Computed values

CH3C(CH2)CHC(CH2)CH2 on Ru(10-15); optB88-vdW//rev-vdW-DF2 (remark: the same calculation in rev-vdW-DF2 missed its lab check); formation energy (against CH4(g) and H2(g)) 3.85 eV
CH3CH2C(O)CCCHCHCH adsorbed on Mo(321); optB88-vdW//rev-vdW-DF2 (remark: the same calculation in rev-vdW-DF2 missed its lab check); formation energy (against CH4(g), H2O(g) and H2(g)) 4.96 eV